molybdenum mononitride in #62, vacancy-assisted Rh migration, substituting for Mo, with an Mo vacancy partner, cell setting b < c < a by r²SCAN (remark: not checked against measurements; the perfect host can distort, which makes this less sure; activation energies built on it missed their lab check) => diffusion barrier along [010] 2.63 eV, in-plane (100) migration barrier, upper bound 2.94 eV, E_m (3D), upper bound 3.06 eV, peak energy of the highest impurity–vacancy exchange step, measured from the most strongly bound impurity–vacancy pair 1.75 eV
bare W(110) slab, surface W atom (bonded to 10 W, and to 2 C of the adsorbate; level with the adsorbate-free surface's top heavy atom; one of 2 alike) beside intact adsorbed RuCp2, adsorbed at an areal density of 0.88/nm² by r²SCAN on r²SCAN+rVV10 geometries (remark: partly dissociated, with a bond stretched by over 18%) => ground-state q_Bader(W) 0.27 e, Bader charge on core-ionised W, counting the hole's positive charge -0.33 e, range of initial-state W 4f7/2 core-level shifts among like atoms (max − min) 0.29 eV
bare bixbyite Y2O3(111), surface Y atom (bonded to 5 O, and to F of the adsorbate; 0.9 Å below the adsorbate-free surface's top heavy atom; one of 2 alike) beside reacted MoF6 (split into F5Mo (on O and Y) and F (on Y)), coverage 0.52 per nm² by r²SCAN ΔSCF on r²SCAN+rVV10 geometries (remark: its lab check passed, but had no case like this; other products may be lower; less sure for a transition metal in a compound) => Y 3d5/2 CLS relative to the substrate component 0.36 eV, initial-state part of BE(Y 3d5/2) − BE(substrate Y 3d5/2) 0.24 eV, relaxation contribution to the Y 3d5/2 chemical shift with respect to the substrate peak 0.12 eV
In-Zn-O in the amorphous phase (In:Zn at. ratio 2:1), O atom (bonded to 2 In and 2 Zn; 3.09 Å from the defect) at interstitial H (charge -1; as a hydroxyl; nearest metals In at 2.4 Å, In at 2.5 Å, Zn at 2.6 Å, In at 2.7 Å and In at 2.8 Å) by r²SCAN (remark: such values missed their lab check; a learned potential made the glass; it may ionize in a larger cell; metals trap two of the electrons, and in HSE06 such forms are almost never as stable as charge +1; includes a lasting rearrangement of the glass) => ¹⁷O quadrupolar coupling constant C_Q -3.30 MHz, EFG asymmetry parameter η 0.68
rhombohedral lanthanum aluminium oxide in #167, Pd-on-Al substitution (Pd_{Al}), best-case growth conditions for incorporation, μ_Pd = -0.51 eV and μ_Al = -7.22 eV with the elemental standard states as zero by r²SCAN with HSE06 band edges (remark: not checked against measurements) => defect formation energy at the valence band maximum (q = +1) -0.87 eV, defect formation energy at the valence band maximum (q = 0) 1.99 eV, defect formation energy at the valence band maximum (q = -1) 5.14 eV, defect formation energy at the valence band maximum (q = -2) 9.87 eV, defect formation energy at the valence band maximum (q = -3) 13.61 eV, defect formation energy at mid-gap 1.79 eV
(101)-oriented alpha-cristobalite SiO₂ with a silanol number of 4.9 OH/nm2 (all single silanols), reaction O-Al(iBu)2* + NH3 → O-Al(iBu)(NH2)* + isobutane (co-reactant's ligand exchange; following O-H* + Al(iBu)3 → O-Al(iBu)2* + isobutane; the grafted Al is bonded to one O and one OH of the surface), 1.63 nm² supercell by r²SCAN+rVV10 (remark: charges from the smooth valence density) => transition-state Bader charge of the reacting oxygen atom -1.50 e, transition-state Bader charge of the reacting aluminum atom 2.38 e, transition-state Bader charge of the reacting carbon atom -0.62 e, transition-state Bader charge of the reacting nitrogen atom -1.47 e
HfO₂(001) (monoclinic, clean surface), surface Hf atom (bonded to 4 O, and to N of the adsorbate; 1.0 Å below the adsorbate-free surface's top heavy atom) beside reacted SiH(NMe2)3 (split into C4H13N2Si (on Hf and O) and C2H6N (on Hf)), adsorbed at an areal density of 0.95/nm² by HSE06 ΔSCF on r²SCAN+rVV10 geometries (remark: its lab check passed, but had no case like this; the surface is metastable, as it has a lower form; other products may be lower; less sure for a transition metal in a compound) => Hf 4f7/2 CLS relative to the substrate component -0.22 eV
AlH2(EtCp) adsorbed on Al/Ru-terminated RuAl(110) by rev-vdW-DF2 (remark: this method missed its lab check; an adsorbate's ring lies on the surface, and has nearly left its metal) => chemisorption or physisorption energy (negative if bound) -4.43 eV, E_f [reference phases: Al(s), CH₄(g), H₂(g)] 3.29 eV
Zr(NMe2)4 adsorbed on bare GaN(10-10), adsorbed without dissociation, 0.55/nm² by RPBE-D3//r²SCAN+rVV10 (remark: not checked against measurements; partly dissociated, with a bond stretched by over 18%) => E_slab+ads − E_slab − E_ads,free -4.17 eV
sapphire (aluminum(III) oxide), interstitial Rh atom (Rhᵢ), charge 0, spin 1/2, about C1 symmetry, nucleus: Al with 5 O at 1.80 to 1.98 Å, 2.42 Å from the atom with the most spin by HSE06 (remark: the isotropic part lacks core polarization) => ²⁷Al isotropic hyperfine coupling constant -20.5 MHz, ²⁷Al anisotropic hyperfine constant b (A∥ = a + 2b) 0.53 MHz
interstitial F at the Σ5 (310)[001] symmetric tilt grain boundary in θ-CuAl2, 1.1 solute atoms per nm² by RPBE (remark: not checked against measurements; may include another fault beside the boundary) => segregation energy relative to the equivalent site in bulk CuAl₂ (negative if bound), most stable site -0.07 eV
bixbyite In2O3 in Ia-3, interstitial H next to interstitial O, net spin 1 μB at charge +2 and 0 μB at charge +1, in a metastable form at charge +1 by DD-r²SCAN (remark: the pair isn't bound at some charges) => generalized coordinate change ΔQ, charge states +2/+1 2.88 amu^½ Å, maximum displacement of any atom between the q = +2 and q = +1 geometries 0.29 angstrom
ferroelectric Pca2_1 ZrO₂(001) film sandwiched between Ti-terminated TiN(111) electrodes under short-circuit conditions, 8 cation planes thick, rock-salt TiN strained to fit the film, abrupt single-domain model, polarization counted from cubic fluorite, with 1/2 O added for each outermost cation at its top interface, polarized toward the top interface by r²SCAN+rVV10 (remark: not checked against measurements; includes any change in the interface's reconstruction) => oxidation energy of the stoichiometric interface (relative to O₂ at 0 K, uncorrected) -5.81 eV per O added
indium- and tungsten-doped TiO₂ anatase (2 In and 1 W in place of titanium in 16 formula units), lowest-energy config. found, stress σ = 0, s.g. C2 by r²SCAN+rVV10 (remark: not checked against measurements) => smallest unit-cell parameter 3.808 angstrom, second-longest lattice constant 3.808 angstrom, maximum cell edge length, max(a, b, c) 9.765 angstrom, volume per formula unit 35.40 Å³, maximum displacement d_max from ideal sites 0.17 angstrom
Ga-Zn-O in the amorphous phase (Ga:Zn at. ratio 1:2), O atom (bonded to 1 Ga and 3 Zn; 2.94 Å from the defect) at an O vacancy holding two H (charge +2; as one H on metal and a hydroxyl; the missing O was bonded to 1 Ga and 3 Zn; nearest metals Zn at 1.7 Å, Zn at 2.0 Å, Zn at 2.9 Å, Ga at 3.0 Å and Zn at 3.1 Å) by LAK on r²SCAN geometries (remark: such values missed their lab check; a learned potential made the glass; includes a lasting rearrangement of the glass) => ¹⁷O quadrupolar coupling constant C_Q 4.19 MHz
Ru(0001), with a quarter layer of O in hcp hollows (2×2), band of the bend of CH bonded to two C and Ru (mixed with the C-C stretch of CH bonded to two C and Ru; the highest in wavenumber of 7 such; 2 modes per cell) at the reacting site after the step RuCp2 → Ru(C5H5)* + C5H5*, cell area 1.0 nm² by PBEsol (remark: not checked against measurements; the product may have lower forms) => infrared band strength per cell for out-of-plane polarisation 0.1 km/mol
H-transfer step from adsorbed CHCHCHCHCC to the Rh(100) surface, CHCHCHCHCC* → CCHCHCHCC* + H* by harmonic transition-state theory on RPBE//rev-vdW-DF2 => log10 k_fwd (s⁻¹) at 200 °C 7.3, log10 k_fwd (s⁻¹) at 300 °C 8.4, log10 k_fwd (s⁻¹) at 400 °C 9.2, log10 of the reverse rate coefficient in s⁻¹ per surface site at 300 °C, for unit coverages of the reacting species 4.1
AlN(101̄0) with OH and H coadsorbed one per site on all first-layer Al and N atoms respectively, band of the Al-O stretch of OH bonded to Al (mixed with the bend of OH bonded to Al; motion of the slab's own bonds; 4 modes per cell) at the reacting site before the step O-H* + MoO2Cl2 → O-MoO2Cl* + HCl, cell area 0.9 nm² by r²SCAN+rVV10 => intensity-weighted band center in the harmonic approximation 791 cm^-1, harmonic frequency of the deuterated isotopologue (D replacing H) 797 cm^-1
V2N in P-31m, dissolved Ga, rich limits set by the pure elements or spontaneous vacancies, ignoring other compounds by PBEsol on r²SCAN geometries (remark: the same calculation in r2SCAN missed its lab check) => equilibrium activation energy Q for diffusion via V vacancies in the V-rich limit, measured from its lowest-energy site 5.49 eV, equilibrium activation energy Q for diffusion via V vacancies in the N-rich limit, measured from its lowest-energy site 3.80 eV
non-crystalline GeSe, reaction Ge-Ge + CH3OH → Ge-OCH3 + H-Ge of one molecule with one Ge-Ge bond, one site selected for a low-lying transition state, d(Ge–Ge) = 2.55 Å, attacked Ge with 1 Se and 3 Ge neighbors, leaving Ge with 3 Se and 1 Ge, ∠ at the latter = 110°, 110° and 127° from this bond by r²SCAN+rVV10 (remark: a learned potential made the glass; other bonds change too) => ZPE correction to the energy of the unreacted molecule next to the bond (relative to the free gas and bare glass) 0.06 eV, ZPE(products) − ZPE(free reactant molecule) − ZPE(empty glass) -0.03 eV
CH₃Cl on Al-terminated ZrAl₃(110) with the ZrAl₃-type (D0₂₃) structure by rev-vdW-DF2 (remark: this method missed its lab check) => chemisorption or physisorption energy (negative if bound) -0.37 eV, formation energy taking CH₄(g), HCl(g) and H₂(g) as reference states 0.47 eV
monoclinic (P21/c) HfO2 with Y on 12.5% of the cation sites and compensating vacancies on 3.12% of the O sites, with the dopants filling adjacent cation planes in turn, normal to the polar phase's b axis, stress-free, Hf28Y4O62 cell by PBEsol (remark: not checked against measurements) => orientationally averaged ε_∞ 4.82
S-doped AlN (P63mc, 2.78% of N sites substituted, 1.3×10²¹ cm⁻³), periodic array of neutral dopants, at the undoped r2SCAN lattice, site symmetry m by r²SCAN (remark: not checked against measurements) => interatomic distance from S averaged over its first nearest neighbors (1NN) 2.234 angstrom, distance from S to its closest neighboring atom 2.200 angstrom, maximum nearest-neighbour distance of S 2.290 angstrom, S off-centering distance 0.08 angstrom, M_tot per dopant 1 Bohr magnetons, mean bond distance between the atom to be replaced and its first neighbours in the perfect host crystal 1.891 angstrom
bare β-Ga2O3(010), surface Ga atom (bonded to 4 O; 1.8 Å below the adsorbate-free surface's top heavy atom) beside reacted Si2Cl6 (split into Cl4Si2 (on O) and 2 × Cl (on Ga)), coverage 0.73 per nm² by HSE06 ΔSCF on r²SCAN+rVV10 geometries (remark: its lab check passed, but had no case like this; the surface is metastable, as it has a lower form; its calibration, in a metal, may not carry over; other products may be lower) => E_B(Ga 2p3/2) (adsorbate-free surface E_vac = 0, calibrated to one experimental line) 1124.14 eV